{"formula": "IrBiS", "sg": "P213", "case": "-1.2% uniaxial strain along [001]", "xc": "TASK", "remark": "doubtful", "hole effective mass (harmonic mean over directions) [mₑ]": 0.393}
{"formula": "Ga₂In", "sg": "I4/mmm, #139", "case": "+2% biaxial strain in the (001) plane", "xc": "HSE06 hybrid DFT", "near-Fermi-level density of states (DOS, window half-width ≈ 0.2 eV) [states/eV per atom]": 0.384, "mean Fermi velocity ⟨vF⟩ [10⁵ m/s]": 14.38}